{"formula": "Cs2SiOSe2", "sg": "C2/m", "xc": "r2SCAN+rVV10", "closest Si–O contact distance [Å]": 1.71, "closest Si–Se contact distance [Å]": 2.21, "closest Cs–Se contact distance [Å]": 3.55, "closest Cs–O contact distance [Å]": 3.56}
{"formula": "Cu3Co9O16", "sg": "C222", "xc": "r2SCAN+U", "closest Co–O contact distance [Å]": 1.89, "closest Cu–O contact distance [Å]": 1.94}
{"formula": "monoclinic Cs₂CeAg₂Se₄", "sg": "C2/m", "xc": "r2SCAN+rVV10", "closest Ag–Se contact distance [Å]": 2.64, "closest Ce–Se contact distance [Å]": 2.87, "closest Cs–Se contact distance [Å]": 3.59}
{"formula": "Cs2Ac2US6", "sg": "C2/m", "xc": "r2SCAN+rVV10", "closest U–S contact distance [Å]": 2.72, "closest Ac–S contact distance [Å]": 2.97, "closest Cs–S contact distance [Å]": 3.53}
{"formula": "Rb2MnU2S6", "sg": "C2/m", "xc": "r2SCAN+rVV10", "closest Mn–S contact distance [Å]": 2.62, "closest U–S contact distance [Å]": 2.70, "closest Rb–S contact distance [Å]": 3.30}
{"formula": "orthorhombic Gd₂GeB₂O₈", "sg": "Pbcn", "xc": "r²SCAN", "closest B–O contact distance [Å]": 1.44, "closest Ge–O contact distance [Å]": 1.73, "closest Gd–O contact distance [Å]": 2.28}
{"formula": "tetragonal Li₂PbBeO₄", "sg": "I4̄", "xc": "r²SCAN", "closest Be–O contact distance [Å]": 1.66, "closest Li–O contact distance [Å]": 1.94, "closest Pb–O contact distance [Å]": 2.07}
{"formula": "Fr3Fe2Cl8", "sg": "C2/m", "xc": "r2SCAN+U+rVV10", "closest Fe–Cl contact distance [Å]": 2.25, "closest Fr–Cl contact distance [Å]": 3.48}
{"formula": "cubic Ba₄CaSb₃O₁₂", "sg": "Im3̄m", "xc": "r²SCAN", "closest Sb–O contact distance [Å]": 1.95, "closest Ca–O contact distance [Å]": 2.25, "closest Ba–O contact distance [Å]": 2.97}
{"formula": "Fe3PdN", "sg": "Pm-3m", "xc": "r²SCAN", "closest Fe–N contact distance [Å]": 1.92, "closest Fe–Pd contact distance [Å]": 2.72}
{"formula": "monoclinic Y₃Zr₂TaN₆", "sg": "C2/m", "xc": "r²SCAN", "closest Ta–N contact distance [Å]": 2.23, "closest Zr–N contact distance [Å]": 2.28, "closest Y–N contact distance [Å]": 2.40}
{"formula": "monoclinic Rb₂TlInO₄", "sg": "P2/m", "xc": "r²SCAN", "closest In–O contact distance [Å]": 2.23, "closest Tl–O contact distance [Å]": 2.31, "closest Rb–O contact distance [Å]": 2.81}
{"formula": "ScCuSn", "sg": "P-62m", "xc": "r²SCAN", "closest Cu–Sn contact distance [Å]": 2.65, "closest Sc–Sn contact distance [Å]": 2.93}
{"formula": "orthorhombic Au₅Al₂Bi", "sg": "Immm", "xc": "r²SCAN", "closest Au–Al contact distance [Å]": 2.55, "closest Au–Bi contact distance [Å]": 2.90}
{"formula": "monoclinic dicesium neptunyl tetrachloride (Cs₂NpO₂Cl₄)", "sg": "C2/m", "xc": "r2SCAN+U", "closest Np–O contact distance [Å]": 1.76, "closest Np–Cl contact distance [Å]": 2.67, "closest Cs–O contact distance [Å]": 3.37}
{"formula": "orthorhombic CaNiAg", "sg": "Imma", "xc": "r²SCAN", "smallest nickel–nickel separation d_min [Å]": 2.65, "closest Ni–Ag contact distance [Å]": 2.67, "closest Ca–Ni contact distance [Å]": 3.01}
{"formula": "tetragonal AgCu₃Cl₄", "sg": "I4̄2m", "xc": "r²SCAN", "closest Cu–Cl contact distance [Å]": 2.32, "closest Ag–Cl contact distance [Å]": 2.58}
{"formula": "tetragonal Sr₂Pt₃Ga₄Al", "sg": "P4̄m2", "xc": "r²SCAN", "closest Pt–Ga contact distance [Å]": 2.55, "closest Ga–Al contact distance [Å]": 2.61, "closest Sr–Ga contact distance [Å]": 3.28}
{"formula": "tetragonal ZrPt₁₂Sn₃", "sg": "P4/mmm", "xc": "r²SCAN", "smallest platinum–platinum separation d_min [Å]": 2.82, "closest Zr–Pt contact distance [Å]": 2.82, "closest Pt–Sn contact distance [Å]": 2.84}
{"formula": "orthorhombic Ti₃ZnAl₂", "sg": "Cmmm", "xc": "r²SCAN", "closest Zn–Al contact distance [Å]": 2.76, "smallest titanium–titanium separation d_min [Å]": 2.78}
{"formula": "KNaCeF6", "sg": "P-3", "xc": "r²SCAN", "closest Ce–F contact distance [Å]": 2.21, "closest Na–F contact distance [Å]": 2.27, "closest K–F contact distance [Å]": 2.67}
{"formula": "Bi(AsF6)F2", "sg": "P21/m", "xc": "r2SCAN+rVV10", "closest As–F contact distance [Å]": 1.69, "closest Bi–F contact distance [Å]": 2.22}
{"formula": "orthorhombic LiCe₄Ge₄", "sg": "Pnma", "xc": "r²SCAN", "smallest germanium–germanium separation d_min [Å]": 2.54, "closest Li–Ge contact distance [Å]": 2.80, "closest Ce–Ge contact distance [Å]": 3.02}
{"formula": "LaAu3F12", "sg": "R-3c", "xc": "r²SCAN", "closest Au–F contact distance [Å]": 1.91, "closest La–F contact distance [Å]": 2.43}